Calculated properties

Compound	System	Method	Remark	Result
reaction of aqueous HF with SiH(SiH3)(OH)-H (a cluster model of silicon) that breaks the Si-H bond	3 extra explicit H2O, [etchant] = 1 M, associative pathway	DLPNO-CCSD(T)/CBS//B3LYP-D4 plus ωB97M-V/SMD solvation	this method missed its lab check	ΔG‡ at 25 °C (maximum rise in G from the reactants or any prior minimum) 73.2 kJ mol⁻¹; log10(k_Eyring/s⁻¹) per bond at 25 °C with 1 mol/L etchant 0.0
oxidation of the Ge–Si bond in GeH(OH)2-SiH3 (a cluster model of SiGe) by aqueous H2O2 in the presence of F⁻	3 explicit H2O added, c(etchant) = 1 mol/L, etchant parts already associated, alternative path other than the lowest, multistep oxidation	ωB97M-V/SMD//B3LYP-D4	this method missed its lab check; rough, as a constrained structure stands in for a saddle; ωB97M-V's barriers for Ge and SiGe are far above those from measured etch rates	ΔG‡ at 25 °C (maximum rise in G from the reactants or any prior minimum) 77.0 kJ mol⁻¹
scission of the boron–oxygen bond of BF2-OSi(OH)3, a cluster model of borosilicate glass, by OH⁻ accompanied by N(CH3)4⁺ in water	with 3 extra water molecules treated explicitly, 1 mol L⁻¹ preassembled etchant, via an associative pathway	r²SCAN-D4/SMD//B3LYP-D4	this method missed its lab check	ΔG‡ at 25 °C (maximum rise in G from the reactants or any prior minimum) 85.6 kJ mol⁻¹; base-10 logarithm of the per-bond Eyring rate in s⁻¹ at 25 °C and a pre-associated etchant concentration of 1 mol L⁻¹ -2.2
Si-Cl bond scission by HF in the halogen-etched Si model cluster Si(SiH3)3-Cl in water	no explicit water beyond the model, etchant concentration 1 mol·L⁻¹, direct mechanism, no adduct formed	LC-ωPBE-D3(BJ)/SMD//B3LYP-D4	this method missed its lab check	ΔG‡ at 25 °C (maximum rise in G from the reactants or any prior minimum) 166.7 kJ mol⁻¹; log10(k_Eyring/s⁻¹) per bond at 25 °C with 1 mol/L etchant -16.4
In-Sb bond breaking by H2O in the water-solvated In(OH)2(H2O)-SbH2 cluster model of InSb	extra explicit H2O: 3, medium: pure water, reaction: hydrolysis	ωB97M-V/SMD//B3LYP-D4	this method missed its lab check; B3LYP-D4 and ωB97M-V disagree, so the saddle may be misplaced; the metal has fewer neighbors than in many solids, so may react far more easily than its film; the metal may hold too few waters; ωB97M-V's barriers on metals are below measured ones	ΔG‡ at 25 °C (maximum rise in G from the reactants or any prior minimum) 117.8 kJ mol⁻¹; log10 of the pseudo-first-order Eyring rate constant per bond in s⁻¹ at 25 °C in pure water -7.8
aqueous reaction in which HF breaks the Ge-Ge bond of the Ge model cluster GeH2(GeH3)-GeH3	direct reaction in 1 M etchant without forming an adduct, 4 extra explicit solvent waters	ωB97M-V/C-PCM//B3LYP-D4	this method missed its lab check; a structure keeps a stray imaginary mode; ωB97M-V's barriers for Ge and SiGe are far above those from measured etch rates	ΔG‡ at 25 °C (maximum rise in G from the reactants or any prior minimum) 162.6 kJ mol⁻¹; log10(k_Eyring/s⁻¹) per bond at 25 °C with 1 mol/L etchant -15.7
the aqueous cleavage of the Si-O bond of Si(OH)3-OC2H5 (a cluster model of deposited SiO2) by HF with H3O⁺	3 further explicit waters, etchant at 1 mol/L, its parts already together, associative path	r²SCAN-D4/SMD//B3LYP-D4	this method missed its lab check	ΔG‡ at 25 °C (maximum rise in G from the reactants or any prior minimum) 55.1 kJ mol⁻¹; base-10 logarithm of the per-bond Eyring rate in s⁻¹ at 25 °C and a pre-associated etchant concentration of 1 mol L⁻¹ 3.1
the aqueous cleavage of the Si-N bond of SiF3-NHCH3 (a cluster model of SiCN) by HF with H3O⁺	3 further explicit waters, etchant at 1 mol/L, its parts already together, an alternative to the lowest path found, associative path	ωB97M-V/C-PCM//B3LYP-D4	this method missed its lab check; ωB97M-V's Si-N barriers are far below those from measured etch rates	ΔG‡ at 25 °C (maximum rise in G from the reactants or any prior minimum) 77.9 kJ mol⁻¹
the aqueous oxidation of the Si-Si bond of Si(OH)3-SiH2BH3⁻ (a cluster model of boron-doped silicon) by peracetic acid	3 further explicit waters, etchant at 1 mol/L, multistep oxidation	r²SCAN-D4/SMD//B3LYP-D4	this method missed its lab check	ΔG‡ at 25 °C (maximum rise in G from the reactants or any prior minimum) 78.0 kJ mol⁻¹; log10(k_Eyring/s⁻¹) per bond at 25 °C with 1 mol/L etchant -0.9
the aqueous cleavage of the Ge-O bond of GeF3-OSi(OH)3 (a cluster model of a silicate of Ge) by HCl	3 further explicit waters, etchant at 1 mol/L, its parts already together, associative path	LC-ωPBE-D3(BJ)/SMD//B3LYP-D4	this method missed its lab check	ΔG‡ at 25 °C (maximum rise in G from the reactants or any prior minimum) 28.3 kJ mol⁻¹; base-10 logarithm of the per-bond Eyring rate in s⁻¹ at 25 °C and a pre-associated etchant concentration of 1 mol L⁻¹ 7.8
Ga–As bond cleavage in Ga(OH)2(H2O)-AsH2 (a cluster model of GaAs) by HF in aqueous solution	1 M etchant, 4 more waters treated explicitly, direct channel with no intermediate adduct, distinct from the lowest-lying path found	LC-ωPBE-D3(BJ)/SMD//B3LYP-D4	this method missed its lab check; the metal has fewer neighbors than in many solids, so may react far more easily than its film; the metal may hold too few waters; ωB97M-V's barriers on metals are below measured ones	ΔG‡ at 25 °C (maximum rise in G from the reactants or any prior minimum) 69.9 kJ mol⁻¹
oxidation by aqueous ClO⁻ of the Ge–Ge bond in germanium modeled as a GeH(OH)2–GeH3 cluster	extra explicit H2O: 3, etchant: 1 mol/L, reaction type: multistep oxidation	PBE0-D3(BJ)/SMD//B3LYP-D4	this method missed its lab check; only the oxidant's O transfer was searched, and its Cl transfer may be much faster; ωB97M-V's barriers for Ge and SiGe are far above those from measured etch rates	ΔG‡ at 25 °C (maximum rise in G from the reactants or any prior minimum) 72.7 kJ mol⁻¹; log10(k_Eyring/s⁻¹) per bond at 25 °C with 1 mol/L etchant 0.1